DFT results

Q: What does rev-vdW-DF2 give for W(CH3)Cl4 adsorbed on the W(110) surface?
A: The shortest bond from adsorbate W to surface W is 2.62 Å, the shortest bond from adsorbate Cl to surface W is 2.46 Å, the W-C bond length within the adsorbate is 2.21 Å, the C-H bond length within the adsorbate is 1.10 Å and the longest W-Cl bond length within the adsorbate is 2.64 Å.